First-principles data

At the harmonic transition-state theory on RPBE//rev-vdW-DF2 level, the reaction CH3C(O)2CHC(O)O* + O* → CH3C(O)2CC(O)O* + OH* on Rh(100) shows a log10 of the forward reaction rate per site in s⁻¹ at unit coverages and 200 °C of -3.6, a log10 of the forward reaction rate per site in s⁻¹ at unit coverages and 300 °C of -0.7, a log10 of the forward reaction rate per site in s⁻¹ at unit coverages and 400 °C of 1.3 and a log10 of the site-normalized backward rate constant in s⁻¹ at unit coverages, 300 °C of -1.6.
According to harmonic transition-state theory on r²SCAN+rVV10//rev-vdW-DF2, Zr(CH3)2* dissociation to Zr(CH2)(CH3)* + H* on the (110) face of Al-terminated D0₂₃ (ZrAl3-type) ZrAl3 (remark: the same calculation in rev-vdW-DF2 missed its lab check on barriers; the barrier may be too low, as DFT didn't follow the whole path) has a log10(k1/s⁻¹), forward step, T = 200 °C of 3.6, a log10(k1/s⁻¹), forward step, T = 300 °C of 5.2, a log10(k1/s⁻¹), forward step, T = 400 °C of 6.3 and a log10 of the site-normalized backward rate constant in s⁻¹ at unit coverages, 300 °C of 5.9.
At the harmonic transition-state theory on optB88-vdW//rev-vdW-DF2 level, the reaction Co(Me-amd)2* → Co(CH3NC(CH3)NCH2)(Me-amd)* + H* on Co/Si-terminated CoSi(100) precovered with 2.6 N(CH3)2 per nm² (1.56 nm² cell, Me-amd: N,N'-dimethylacetamidinate) (remark: the same calculation in rev-vdW-DF2 missed its lab check on clean surfaces' barriers; may be too fast, as any rise to the separated fragments isn't counted) shows a log10(k1/s⁻¹), forward step, T = 200 °C of 2.1, a log10(k1/s⁻¹), forward step, T = 300 °C of 4.1, a log10(k1/s⁻¹), forward step, T = 400 °C of 5.6 and a base-10 logarithm of the reaction probability per incident gas molecule at 300 °C, if not blocked by the layer of 0.0.
According to harmonic transition-state theory on r²SCAN+rVV10//rev-vdW-DF2, SiH2Cl2* → SiHCl2* + H* on W-precovered, Si-terminated tetragonal WSi2(112) (18.5 W/nm²) (cell cross-section 1.24 nm^2) (remark: the same calculation in rev-vdW-DF2 missed its lab check on clean surfaces' barriers; the surface itself rearranges; an adsorbed state may be short-lived; it may split as it lands; the layer is metastable; only an estimate, as no saddle converged; may be too fast, as any rise to the separated fragments isn't counted; a reactant or product has no intact minimum; further bonds break past the saddle) has a log10(k1/s⁻¹), forward step, T = 200 °C of 13.0, a log10(k1/s⁻¹), forward step, T = 300 °C of 13.1 and a log10(k1/s⁻¹), forward step, T = 400 °C of 13.1.
At the harmonic transition-state theory on rev-vdW-DF2 level, the reaction Al(N(CH3)2)(iPr-amd)* → Al(N(CH3)2)* + iPr-amd* on Al-terminated Ni2Al3(10-11) (iPr-amd: N,N'-diisopropylacetamidinate) (remark: this method missed its lab check on barriers; a much lower path may exist; DFT didn't follow the whole path) shows a log10(k1/s⁻¹), forward step, T = 200 °C of -2.5, a log10(k1/s⁻¹), forward step, T = 300 °C of 0.2, a log10(k1/s⁻¹), forward step, T = 400 °C of 2.1 and a log10 of the site-normalized backward rate constant in s⁻¹ at unit coverages, 300 °C of -1.9.
At the harmonic transition-state theory on optB88-vdW//rev-vdW-DF2 level, the surface reaction H2(a) → 2 H(a) on ruthenium (10-15) precovered with 2.4 ethylbenzene (PhEt) molecules per square nanometre (1.69 nm² cell, PhEt: ethylbenzene) (remark: the same calculation in rev-vdW-DF2 missed its lab check on clean surfaces' barriers; an adsorbed state may be short-lived; it may split as it lands; getting through the layer probably has a higher barrier; no saddle, as the path falls straight to the products) shows a log10(k1/s⁻¹), forward step, T = 200 °C of 9.6, a log10(k1/s⁻¹), forward step, T = 300 °C of 9.9 and a log10(k1/s⁻¹), forward step, T = 400 °C of 10.0.
According to harmonic transition-state theory on optB88-vdW//rev-vdW-DF2, the elementary step CH3C(O)2CHC(CH)O* + O* → CH3C(O)2CHC(C)O* + OH* on Ir(100) (remark: the same calculation in rev-vdW-DF2 missed its lab check on barriers) has a log10 of the forward reaction rate per site in s⁻¹ at unit coverages and 200 °C of 2.9, a log10 of the forward reaction rate per site in s⁻¹ at unit coverages and 300 °C of 4.6, a log10 of the forward reaction rate per site in s⁻¹ at unit coverages and 400 °C of 5.9 and a log10 of the site-normalized backward rate constant in s⁻¹ at unit coverages, 300 °C of 4.1.
According to harmonic transition-state theory on rev-vdW-DF2, the reaction Cu(hfac)(vtms)* → Cu(vtms)* + hfac* on Al/Cu-terminated η2-CuAl(001) (axes b < c < a) (hfac: hexafluoroacetylacetonate, vtms: vinyltrimethylsilane, SiC5H12) (remark: this method missed its lab check on barriers; it probably has a faster way to split) has a log10(k1/s⁻¹), forward step, T = 200 °C of 9.3, a log10(k1/s⁻¹), forward step, T = 300 °C of 9.9, a log10(k1/s⁻¹), forward step, T = 400 °C of 10.3, a log10 of the site-normalized backward rate constant in s⁻¹ at unit coverages, 300 °C of 6.5 and a log10 of the reaction probability per gas-surface collision at 300 °C of 0.0.
According to harmonic transition-state theory on r²SCAN+rVV10//rev-vdW-DF2, the surface reaction CH2NH2(a) → CH2(a) + NH2(a) on (Sc,Si)-terminated ScSi(010) in the c < a < b axis convention (remark: the same calculation in rev-vdW-DF2 missed its lab check on barriers) has a log10(k1/s⁻¹), forward step, T = 200 °C of 1.5, a log10(k1/s⁻¹), forward step, T = 300 °C of 3.7, a log10(k1/s⁻¹), forward step, T = 400 °C of 5.2 and a log10 of the site-normalized backward rate constant in s⁻¹ at unit coverages, 300 °C of -3.1.
At the harmonic transition-state theory on RPBE//rev-vdW-DF2 level, the reaction SiH3Cl* → SiH2Cl* + H* on Si-terminated NbSi2(10-12) precovered with 9.1 Cl per nm² (1.53 nm² cell) (remark: the surface itself rearranges; the layer rearranges into a lower form than its reference; an adsorbed state may be short-lived; the layer has a lower arrangement that the search missed; counts from the reactant's rearranged layer; the top may be too high, as its layer is in a higher form than the reactant's; the search may have missed a lower arrangement of the layer; may include a further rebuilding of the surface; the barrier may be far too high, as the top wasn't joined to the reactant; no saddle, as the path falls straight to the products; the reactant is unbound in this method, so this means little) shows a log10(k1/s⁻¹), forward step, T = 200 °C of 0.1, a log10(k1/s⁻¹), forward step, T = 300 °C of 1.8 and a log10(k1/s⁻¹), forward step, T = 400 °C of 3.0.
At the harmonic transition-state theory on optB88-vdW//rev-vdW-DF2 level, SiBrI2* dissociation into SiI2* and Br* on the Si-terminated C49-TiSi2(021) surface (a < c < b) (remark: the same calculation in rev-vdW-DF2 missed its lab check on barriers; the surface itself rearranges; an adsorbate has partly split) shows a log10(k1/s⁻¹), forward step, T = 200 °C of 9.2, a log10(k1/s⁻¹), forward step, T = 300 °C of 9.9 and a log10(k1/s⁻¹), forward step, T = 400 °C of 10.4.
At the harmonic transition-state theory on rev-vdW-DF2 level, the reaction AlH(N(CH3)2)2* → Al(N(CH3)2)2* + H* on Al/Cu-terminated θ-CuAl2(101) (remark: this method missed its lab check on barriers) shows a log10(k1/s⁻¹), forward step, T = 200 °C of 8.5, a log10(k1/s⁻¹), forward step, T = 300 °C of 9.6, a log10(k1/s⁻¹), forward step, T = 400 °C of 10.4, a log10 of the site-normalized backward rate constant in s⁻¹ at unit coverages, 300 °C of 10.7 and a log10 of the reaction probability per gas-surface collision at 300 °C of 0.0.